We ran r²SCAN on r²SCAN+rVV10 geometries on a B atom (bonded to 3 H, and to 3 Ru of the surface) of intact adsorbed BH3 on pristine Ru(0001) (coverage 0.99 × 10¹⁴ cm⁻²) and found that its Bader charge of B (ground state) is 1.10 e, its Bader charge of B (with the core hole, counting its charge) is -0.42 e and its adsorbate's gain of Bader electrons with the core hole (which overstates the charge transfer) is 1.08.
We ran r²SCAN+rVV10 on Sn_5 supported on non-terminated Si(100) with a p(2×2) buckled-dimer structure (most stable isomer lying flat on the surface) (remark: the flat form isn't level) and found that its shortest Sn-Sn distance within the cluster is 2.95 Å, its shortest distance to a surface Si atom is 2.65 Å, its net Hirshfeld spin moment on the cluster is 0.0 μB and its adhesion energy against the free cluster frozen in this shape (positive if bound) is 11.55 eV.